Simulation summary

GGA-PBEsol gives tetragonal As1 Li6 P1 (#123) a density of 2.137 g/cm³, a mean distance to the nearest neighbour of 2.680 Å, a lattice constant a of 3.858 Å, a lattice constant c of 7.702 Å and a mean distance from the Li site to its 12 nearest neighbours of 2.727 Å.